Calculated properties

crystal, case, functional, remark, shortest Mo-Si interatomic distance around the antisite [angstrom], nearest-neighbor Mo-Mo separation around the Mo antisite [angstrom], Bader charge on the Mo antisite atom [e], Hirshfeld atomic magnetic moment of the Mo antisite atom [Bohr magnetons], site volume of the Mo antisite atom by Voronoi analysis [Å^3]
Mo substituting for Si at the metastable form of the coincidence interface of tetragonal MoSi2(110) with O-terminated α-quartz SiO2(0001), "most stable site, antisite density one per 1.59 nm², cells matched 9:7 at the surfaces, in-plane twist 19°, SiO2 strains 4.4% and 4%", DFT (r2SCAN), "an idealized interface, with no sites tried inside the SiO2; the partner has distorted; the clean interface may be only metastable; the host has moments that may be an artifact", 2.39, 2.64, 0.37, 0.00, 16.8